Computed values

| compound | symmetry | system | theory | remark | average nearest-neighbor distance [angstrom] | film thickness t from the outermost nuclear positions [angstrom] | min. internuclear distance [angstrom] |
|---|---|---|---|---|---|---|---|
| hafnium vanadium oxide HfVO4 | P21/c | (001) surface, t_film = 4.9 Å | r2SCAN meta-GGA | - | 1.889 | 4.166 | 1.715 |
| Ba4IrCuZn2 intermetallic | P-6m2 | (11-20) surface, t_film = 11.1 Å | r2SCAN meta-GGA | - | 2.844 | 9.168 | 2.443 |
| TiTaMo2 intermetallic | Cmcm | (001) surface, t_film = 4.5 Å | r2SCAN meta-GGA | - | 2.627 | 2.106 | 2.626 |
| Co2AgAl4 intermetallic | R-3m | (11-20) surface, t_film = 7.0 Å | DFT (PBEsol) | - | 2.429 | 5.925 | 2.323 |
| lanthanum zinc arsenide LaZn2As2 | P-3m1 | (11-20) surface, t_film = 8.5 Å | r2SCAN meta-GGA | - | 2.612 | 6.599 | 2.487 |
| NaCl-type ScAs | - | (001) surface, t_film = 10.8 Å | r2SCAN meta-GGA | - | 2.696 | 8.388 | 2.651 |
| lead tin sulfide Pb2SnS3 | Imm2 | (100) surface, t_film = 8.3 Å | HSE06 hybrid DFT | - | 2.715 | 6.465 | 2.666 |
| CrPd3Cu3 intermetallic | P63/m | (0001) surface, t_film = 6.6 Å | DFT (PBEsol) | not the ground state | 2.546 | 4.403 | 2.536 |